DFT results

With r²SCAN-L, we obtain for Sr2Au2CoO2Se2 (space group I4/mmm, no. 139) (remark: doubtful: it includes the strain energy of another functional's geometry) a formation energy of -1.29 eV per atom.
With PET-MAD-S 1.6 (machine-learned potential), we obtain for La5LuSb6 (space group C2/m, no. 12) a formation energy of -1.45 eV per atom.
Calculations on Ta2Co2SiGe (space group Pm, no. 6) with RPA@r²SCAN yield a formation energy of -0.08 eV per atom.
Calculations on TiPd6Ge6 (space group P6/mmm, no. 191) with HSE06 hybrid DFT (remark: doubtful: it includes the strain energy of another functional's geometry) yield a formation energy of -0.44 eV per atom.